[r²SCAN molecular dynamics] p(2×2)-reconstructed Si(100) slab (initially adsorbate-free, tilted dimers) with HBr added at an areal density of 0.8 nm⁻², recoil ejection of H from the surface, single recoil event of 3.687 eV, H knocked outward at 0° to the surface normal, starting 0.63 Å below the highest atom, 1 H-Si bond to the substrate, 1.18 nm² supercell at 0 K: peak retarding force on the recoiling hydrogen atom = 2.94 eV/Å, hydrogen height increase Δh at peak force = 0.53 Å, polar angle of the outgoing velocity as the H comes free = 27 deg, in-plane Ek of the H recoil as it escapes the surface = 0.05 eV, kinetic energy Ek of the slab as the hydrogen atom comes free of the surface = 0.03 eV, largest slab-atom displacement at the moment the ejected H comes clear = 0.07 Å